DFT results

According to r²SCAN, Ti2GeSi3 [Amm2] has a density of 4.77 g/cm³, an energy above competing phases of 38 meV/atom, a cohesive energy of 5.04 eV/atom and a states at Fermi level of 0.22 per eV per atom.
According to HSE06, monoclinic Hf2ScLi4N5 [P21/c, no. 14] has a calculated band gap of 2.47 eV.
According to r2SCAN+rVV10, CoIn2S4 [Fd-3m] has a shear modulus of 33 GPa and a Young's modulus of 87 GPa.
According to r²SCAN, hexagonal Zr12Cu5N18 [P-62m, no. 189] has a density of 5.82 g/cm³, an energy above competing phases of 92 meV/atom, a cohesive energy of 6.32 eV/atom and a states at Fermi level of 0.39 per eV per atom.